Computed values

## InAsO4 (indium orthoarsenate) (space group I41/amd, No. 141)
WC results
computed minimum direct band gap: 1.652 eV

## RbSb (001) surface (space group P212121, No. 19), 19.1 Å slab
GGA-PBEsol results
surface energy: 0.16 J/m²